Ti5Si3 in P63/mcm, hexagonal, one N atom captured by the Si monovacancy, nearest neighbors of N: 4 Ti | r²SCAN (remark: not checked against measurements; a site further from the vacancy may bind it more) | interstitial N–vacancy binding energy without zero-point correction (positive = attractive) -0.92 eV | interstitial N–vacancy binding energy including zero-point energy (positive = attractive) -0.89 eV
TiB2 in P6/mmm, hexagonal, one N atom captured by the B monovacancy, nearest neighbors of N: 3 B | PBEsol on rescaled r2SCAN geometries (remark: not checked against measurements) | interstitial N–vacancy binding energy without zero-point correction (positive = attractive) 5.16 eV | N–vacancy binding energy (relative to interstitial N, positive for attraction, with r2SCAN ZPE correction) 5.21 eV